Computed values

RPBE-D3//r2SCAN+rVV10 gives RuCp2 adsorbed on aminated monoclinic HfO2(001), with 3.8 bridging NH2 and 3.8 bridging OH per nm² (coverage 0.95 per nm², intact) (remark: not checked against measurements; the surface is metastable, as it has a lower form) an adsorption energy (negative if bound) of -0.70 eV.